Simulation summary

Crystal & System & Theory & Length of the defect's C-N bond [Å] \\
\hline
baddeleyite (ZrO$_2$) & C$_{O}$-N$_{O}$ pair, charge +1, at a 3-fold site of O, C1 symmetry & HSE06 at r2SCAN's lattice & 1.271 \\